First-principles data

Q: What does optB88-vdW//r2SCAN+rVV10 give for the reaction [C3H9OSi]* + Hf(NMe2)4 → NMe2* + [C3H9OSi]Hf(NMe2)3* (Hf(NMe2)4 = tetrakis(dimethylamido)hafnium) at a full inhibitor layer of methoxytrimethylsilane (bound by SiMe3(OMe) → SiC4H11O* + ½ H2; 2.5 per nm²) on bare (0001) face of ruthenium (1.57 nm² periodic slab model) (remark: not checked against measurements)?
A: The reaction energy (from the separated reactants to the adsorbed products) is 0.22 eV.

Q: What does rev-vdW-DF2 give for the reaction N2H4* + F* → NH2NH* + HF* on Mo(110) precovered with 7.1 F per nm² (1.12 nm² cell) (remark: not checked against measurements; the layer rearranges into a higher form than its reference, and a lower one may exist; an adsorbed state may be short-lived)?
A: The reaction energy (each species adsorbed separately) is 0.49 eV.